First-principles data

wurtzite Zn₀.₆₇Mg₀.₃₃O doped with Ge (4.17% of cation sites), charge-compensated by cation vacancies (4.17% of cation sites) (0 GPa, Zn₂₈Mg₁₆Ge₂O₄₈ quasirandom supercell, single configuration) was studied in LDA (remark: the same calculation in r2SCAN+rVV10 missed its lab check), where its optical permittivity perpendicular to c equals 3.93 and its optical permittivity along c equals 4.00. Within r²SCAN, wurtzite ZnO doped with Ce (4.17% of cation sites), charge-compensated by cation vacancies (4.17% of cation sites) (0 GPa, Zn₄₄Ce₂O₄₈ quasirandom supercell, single configuration) (remark: the same calculation in r2SCAN+rVV10 missed its lab check) is found to have an optical permittivity perpendicular to c of 4.36 and an optical permittivity along c of 4.48.